hexagonal AlNbC2 (P6_3mc, hexagonal) by WC → hole conductivity effective mass (directional harmonic mean) 0.718 mₑ
NaCrO2 (C2/m), +1.5% uniaxial strain along [001] by DFT (r2SCAN) → hole conductivity effective mass (directional harmonic mean) 2.495 mₑ, max. atomic spin moment ms 2.815 μ_B
Ge4P2BrCl, 2D form, uniaxial ΔL/L0 = +1.5% along the in-plane direction orthogonal to a shortest lattice vector by DFT (PBEsol) (remark: doubtful) → hole conductivity effective mass (directional harmonic mean) 0.707 mₑ
tetragonal Li4AsH (I4_1/a, tetragonal) by DFT (PBEsol) → hole conductivity effective mass (directional harmonic mean) 0.984 mₑ
Ge2STe (Cm) by DFT (r2SCAN) → hole conductivity effective mass (directional harmonic mean) 0.325 mₑ
beta-NaS (P6_3/mmc, hexagonal) by DFT (PBE) (remark: doubtful) → hole conductivity effective mass (directional harmonic mean) 0.971 mₑ
trigonal ScGe2SbS5 (P3m1, trigonal) by DFT-LDA → hole conductivity effective mass (directional harmonic mean) 0.406 mₑ
tetragonal Ag3ScF2Cl4 (I4/mmm, tetragonal) by DFT (PBE) → hole conductivity effective mass (directional harmonic mean) 2.200 mₑ